DFT results

Sr3NiO4 (space group Pm-3m), on the lattice of Sr3PbO4
functional: HSE06
average nearest-neighbour interatomic distance: 2.582 Å
average distance from the Ni site to its 6 nearest neighbors: 2.582 Å

PdAuAl2 (space group P-3m1), on the lattice of PdAuIn2
functional: r2SCAN
average nearest-neighbour interatomic distance: 2.710 Å
average distance from the Al site to its 6 nearest neighbors: 2.813 Å